r2SCAN+rVV10 with HSE06 band edges run on R-3m Ge4As2Te7 (0001) on top of R-3m BaTiF6 (11-20) (remark: this method missed its lab check) finished: conduction offset (film less substrate) = -0.47 eV
r2SCAN+rVV10 with HSE06 band edges run on P4_2/nmc ZrO2 (100) on top of C2/c Bi2Se3O10 (100) (remark: this method missed its lab check) finished: conduction offset (film less substrate) = 1.72 eV